Computed values

r2SCAN gives CaMnTe$_2$ (R$\bar{3}$m) a shear modulus of 26 GPa and a Young's modulus of 67 GPa.

the Boltzmann equation for a metal (on r2SCAN's electron-phonon coupling, with PBEsol's spin-orbit correction) gives Si$_5$Te$_6$ (R$\bar{3}$m) a mean free path of electrons at 300 K in r2SCAN, with any correction for spin-orbit coupling of 6.9 nm, a phonon-limited resistivity at 300 K in r2SCAN, with any correction for spin-orbit coupling of 58.15 μΩ cm, a resistivity at 300 K of a square wire 8 nm wide in r2SCAN, with any correction for spin-orbit coupling of 68.8 μΩ cm, a Drude lifetime of the electrons at 300 K in r2SCAN, with any correction for spin-orbit coupling of 10.8 fs, a ratio of the highest to the lowest resistivity by direction of 4.41 and a phonon-limited resistivity at 300 K along the best direction of 43.16 μΩ cm.

r2SCAN predicts that the (100) surface of Hf2CuSi2 (P4/mbm) has a work function of 4.09 eV.

r2SCAN gives Sc$_4$P$_3$S (Cmmm) a phonon-limited resistivity at 300 K along the best direction of 13.55 μΩ cm.

r2SCAN gives the (100) surface of Na6CdI8 (Fm-3m) a surface energy of 0.13 J/m2.

HSE06 predicts that K$_2$NiP$_2$ (Cmcm) has a theoretical band gap of 1.85 eV.

r2SCAN predicts that the (101) surface plane of kesterite Ag2ZnGeS4 (I-4, No. 82) has a surface energy of 0.42 J/m2.

the bands' velocities (r2SCAN, with PBEsol's spin-orbit correction) predicts that Lu$_2$C (R$\bar{3}$m) has a plasma energy in r2SCAN, with any correction for spin-orbit coupling of 1.99 eV.